Calculated properties

r2SCAN predicts that Co-doped Σ7 (321)[-111] symmetric tilt grain boundary in fcc Ir (one impurity atom per 0.83 nm²) (remark: not checked against measurements) has a surface segregation energy from a substitutional site in bulk Ir, solute at its most stable site on either fracture surface (negative if bound) of -0.76 eV.